r2SCAN+SOC predicts that conduction electrons in tetragonal Bi4Ti3O12 has a S at carrier concentration 1e+18 cm⁻³ and T = 900 K of -595 uV/K, a S at carrier concentration 1e+19 cm⁻³ and T = 900 K of -398 uV/K, a S at carrier concentration 1e+20 cm⁻³ and T = 900 K of -218 uV/K and a S at carrier concentration 1e+21 cm⁻³ and T = 900 K of -115 uV/K. HSE06+SOC gives conduction electrons in Ca2MgMoO6 (No. 14) a S at carrier concentration 1e+18 cm⁻³ and T = 900 K of -799 uV/K, a S at carrier concentration 1e+19 cm⁻³ and T = 900 K of -600 uV/K, a S at carrier concentration 1e+20 cm⁻³ and T = 900 K of -403 uV/K and a S at carrier concentration 1e+21 cm⁻³ and T = 900 K of -212 uV/K. HSE06+SOC predicts that electrons in Ba3SrTa2O9 (P-3m1) has a S at carrier concentration 1e+18 cm⁻³ and T = 900 K of -745 uV/K, a S at carrier concentration 1e+19 cm⁻³ and T = 900 K of -547 uV/K, a S at carrier concentration 1e+20 cm⁻³ and T = 900 K of -351 uV/K and a S at carrier concentration 1e+21 cm⁻³ and T = 900 K of -166 uV/K. HSE06+SOC predicts that free holes in GeIrTe (No. 14) has a S at carrier concentration 1e+18 cm⁻³ and T = 900 K of 696 uV/K, a S at carrier concentration 1e+19 cm⁻³ and T = 900 K of 501 uV/K, a S at carrier concentration 1e+20 cm⁻³ and T = 900 K of 308 uV/K and a S at carrier concentration 1e+21 cm⁻³ and T = 900 K of 139 uV/K. r2SCAN+SOC predicts that conduction electrons in Bi6GeTe10 (No. 166) (remark: The undoped crystal's own electrons and holes change the coefficient by 10 μV/K or more up to 10¹⁹ per cm³ at 300 K, up to 10¹⁹ at 600 K and up to 10²⁰ at 900 K, and the second set's often at heavier doping and lower temperature too. Those values hang on the gap, and on giving electrons and holes the same relaxation time. r2SCAN usually makes a gap too narrow. HSE06 gives these bands a gap of 0.02 eV) has a S at carrier concentration 1e+18 cm⁻³ and T = 900 K of -22 uV/K, a S at carrier concentration 1e+19 cm⁻³ and T = 900 K of -37 uV/K and a S at carrier concentration 1e+20 cm⁻³ and T = 900 K of -108 uV/K. HSE06+SOC predicts that conduction electrons in HfCuGe (No. 139) has a S at carrier concentration 1e+18 cm⁻³ and T = 900 K of -3 uV/K, a S at carrier concentration 1e+19 cm⁻³ and T = 900 K of -3 uV/K, a S at carrier concentration 1e+20 cm⁻³ and T = 900 K of -3 uV/K and a S at carrier concentration 1e+21 cm⁻³ and T = 900 K of -2 uV/K. HSE06+SOC gives free holes in ZnSnAs2 (No. 160) a S at carrier concentration 1e+18 cm⁻³ and T = 900 K of -63 uV/K, a S at carrier concentration 1e+19 cm⁻³ and T = 900 K of 6 uV/K, a S at carrier concentration 1e+20 cm⁻³ and T = 900 K of 176 uV/K and a S at carrier concentration 1e+21 cm⁻³ and T = 900 K of 77 uV/K. r2SCAN+SOC gives conduction electrons in MgAl2Cl8 (No. 15) a S at carrier concentration 1e+18 cm⁻³ and T = 900 K of -541 uV/K, a S at carrier concentration 1e+19 cm⁻³ and T = 900 K of -345 uV/K and a S at carrier concentration 1e+20 cm⁻³ and T = 900 K of -161 uV/K.